Q: What does r2SCAN give for MgHfNiCu [F-43m]?
A: The density of electronic states at ε<sub>F</sub> is 0.63 per eV per atom.

Task: estimate the r2SCAN result for HfNiPtCu [I-4m2].
Answer: density of electronic states at ε<sub>F</sub> 0.36 per eV per atom